HSEsol run on BeZnSnGeP₄ (space group Ama2) finished: theoretical E_gap = 0.6 eV
PBEsol+DMFT run on MnP-type NiSi (space group Pnma), strained +6.75% in shear between [001] and [010] finished: largest screened d-shell local moment in the paramagnetic phase = 0.000 Bohr magnetons, largest unscreened (instantaneous) d-shell local moment = 0.973 Bohr magnetons, m*/m_band = 1.110
EAM (force field) run on AgW3 (space group Fm-3m) finished: frequency of the lowest Γ-point optical mode (negative values denote imaginary frequencies) = 152.3 1/cm
MACE-MPA-0 (machine-learned potential) run on Mn₃NP (space group Cmcm) finished: ΔHf = -0.4 eV atom⁻¹